DFT results

Formula & Symmetry & Case & Functional & Remark & Result \\
\hline
yttrium monoaluminate (YAlO$_{3}$) & I4/mcm, #140 & - & GW (G0W0@PBE) & - & calculated bandgap energy 5.50 eV \\
vacancy-ordered double perovskite Rb2TiCl6 & Fm-3m & - & r2SCAN0 & - & calculated bandgap energy 4.46 eV \\
Al$_{3}$AsPSb & Cm, #8 & +4.5% biaxial strain in the (001) plane & GGA-PBE & - & energy difference ΔE with respect to the unstrained lattice 34.76 meV per atom; average in-plane stress (tensile positive) 4.783 GPa \\
AsNb$_{4}$P$_{5}$Ta$_{2}$ & Cm, #8 & +1% uniaxial strain along [010] & GGA-PBEsol & - & energy difference ΔE with respect to the unstrained lattice 1.178 meV per atom; uniaxial normal stress (compression negative) 2.473 GPa \\
GeNi$_{3}$Pt$_{3}$Si$_{2}$ & I$\bar{4}$m2, #119 & +1.5% biaxial strain in the (001) plane & GGA-PBEsol & - & mean atomic volume 14.3 Å³/atom \\
AgSeTeZr & R3m, #160 & - & PET-OMAD-S (machine-learned potential) & - & mean atomic volume 22.9 Å³/atom \\
AlIn & Imma & - & GGA-PBE & - & mean atomic volume 22.3 Å³/atom \\
Ge$_{3}$Si$_{3}$VW$_{2}$ & Cm, #8 & - & GGA-PBEsol & - & E$_{form}$ -0.27 eV/atom \\
InO$_{3}$W & Pm$\bar{3}$m, #221 & started as R-3c & PET-OMat-S (machine-learned potential) & - & energy per atom referenced to the Pm$\bar{3}$m structure -0.63 meV per atom \\
Hf$_{2}$O$_{6}$Zr & P$\bar{3}$m1, #164 & - & GGA-PBEsol & - & electron effective mass 0.89 m0 \\
GaSe$_{8}$W$_{4}$ & F$\bar{4}$3m, #216 & - & GFN1-xTB (tight binding) & doubtful: the average over energy may be far from the value at the Fermi level itself, and can even change the other way & average DOS within approximately ±0.4 eV of the Fermi level 0.398 states/eV per atom \\
HfO$_{6}$RuSr$_{2}$ & P4/mmm, #123 & - & GGA-PBEsol & - & average DOS within approximately ±0.2 eV of the Fermi level 0.270 states/eV per atom; spin polarization near E$_{F}$ -49.07 %; largest on-site spin moment 1.374 μB \\
ordered Mg$_{0.5}$Zn$_{0.5}$F$_{2}$ & Cmmm, #65 & +3% shear strain between [010] and [001] & HSE06@PBE & - & calculated minimum vertical band gap 7.370 eV \\
BiCoO$_{4}$ & Imma, #74 & - & PBE+U & - & E$_{form}$ -1.24 eV/atom \\
TaTiRu2 & P4/mmm & - & GGA-PBE & - & mean atomic volume 15.3 Å³/atom \\
PdSnTh & F$\bar{4}$3m, #216 & - & r²SCAN & without LO-TO splitting & ω$_{max}$(Γ) 137 cm-1 \\